DFT results

An inhibitor layer of 3-hexyne (bound by hexyne + H* → C6H11*) on TiN(111) surface with a full O monolayer at bulk-continuation N sites, one in three O present as O-H (1.62 nm² supercell) was studied in rev-vdW-DF2//r2SCAN+rVV10 (remark: r2SCAN+rVV10 missed its lab check on layers' densities and losses), where its differential reaction energy per molecule between coverages of 0 and 0.6 nm⁻² equals -1.33 eV. An inhibitor layer of benzenethiol (bound by PhSH → C6H5S* + ½ H2) on bare Mo(110) (1.54 nm² cell) was studied in RPBE//r2SCAN+rVV10 (remark: r2SCAN+rVV10 missed its lab check on layers' densities and losses), where its differential reaction energy per molecule between coverages of 0 and 0.7 nm⁻² equals -2.66 eV.